Cr1 Pd1 Ti2 in #123 | r²SCAN | saturation magnetization 0.063 T | DOS spin polarization at E_F -46 %
CoRhTeO6 in P-31c | r2SCAN+U | saturation magnetization 0.47 T | DOS spin polarization at E_F -100 %
Ba2La2Cu2Fe2O11 in P4mm | r2SCAN+U | saturation magnetization 0.29 T | DOS spin polarization at E_F 68 %
CuNpI6 in C2/m | r2SCAN+U+rVV10 | saturation magnetization 0.076 T
Ag1 F8 Hg1 Na2 in #2 | r²SCAN | saturation magnetization 0.071 T
Ge4 Ir3 Ni1 Sr2 in #115 | r²SCAN | saturation magnetization 0.033 T | DOS spin polarization at E_F -3 %
Fe3 Ir8 in #12 | r²SCAN | saturation magnetization 0.25 T | DOS spin polarization at E_F -10 %
Li3Ce2USe6 in C2/m | r²SCAN | saturation magnetization 0.19 T
F12 Pu1 Rb2 Zn3 in #166 | r²SCAN | saturation magnetization 0.17 T
F6 Mg1 Rb2 V1 in #225 | r2SCAN+U | saturation magnetization 0.25 T
Fe9 Hf2 Sc1 in #166 | r²SCAN | saturation magnetization 1.26 T | DOS spin polarization at E_F -28 %
Ba4AgSe3 in Pmmm | r2SCAN+rVV10 | saturation magnetization 0.013 T | DOS spin polarization at E_F 9 %
Al7 La6 in #166 | r²SCAN | saturation magnetization 0.017 T | DOS spin polarization at E_F 3 %
Ag1 O3 Pd1 in #65 | r²SCAN | saturation magnetization 0.063 T | DOS spin polarization at E_F -18 %
Bi2 O6 Re1 in #41 | r²SCAN | saturation magnetization 0.052 T | DOS spin polarization at E_F 85 %
Al1 Be4 Np2 Si3 in #115 | r²SCAN | saturation magnetization 0.66 T | DOS spin polarization at E_F 19 %